DFT results

compound  symmetry  functional  unscreened Drude plasma frequency ħω_p [eV]  lowest plasmon energy ħω_pl [eV]  localized surface plasmon resonance quality factor −ε1/ε2 at 633 nm  solar energy absorption of an opaque layer [%]  T_lum (film thickness 10 nm) [%]  average interband ε₂ between 800 and 2500 nm
titanium tungsten nitride (Ti3WN4)  Pm-3m  r2SCAN meta-GGA  8.43  16.20  4.1  16  52  19